DFT results

compound & system & method & remark & defect level (-1/-2) above E$_{V}$ of a-Si$_{3}$N$_{4}$ [eV] & E$_{CBM}$(a-Si$_{3}$N$_{4}$) − ε(-1/-2) [eV] & defect level (-1/-2) above E$_{V}$ of a-SiO$_{2}$ [eV] & E$_{CBM}$(a-SiO$_{2}$) − ε(-1/-2) [eV] \\
\hline
N vacancy in the near-interface region of a SiO$_{2}$/Si$_{3}$N$_{4}$ heterostructure & 3.1 Å from interface 1 in a-Si$_{3}$N$_{4}$, coordinated by 3 Si & HSE06 & one site in one model; a metastable level; the glass itself may hold the carrier; a nearby site is lower; a lower state of another sort isn't counted; this method missed its lab check & 4.02 & 0.42 & 6.44 & 1.03 \\